Computed values

monoclinic Ba6PtP2 [#12] by r2SCAN+rVV10 -> plasma frequency 1.08 eV, rms Fermi velocity 2.71 ×10⁵ m/s, resistivity times mean free path 120 ×10⁻¹⁶ Ω m², lowest plasma frequency 0.75 eV, highest plasma frequency 1.35 eV, resistivity times mean free path along best axis 74.8 ×10⁻¹⁶ Ω m²
orthorhombic La4SbP2 [#63] by r2SCAN+rVV10 -> plasma frequency 1.88 eV, rms Fermi velocity 2.59 ×10⁵ m/s, resistivity times mean free path 38.3 ×10⁻¹⁶ Ω m², lowest plasma frequency 1.11 eV, highest plasma frequency 2.33 eV, resistivity times mean free path along best axis 25.4 ×10⁻¹⁶ Ω m²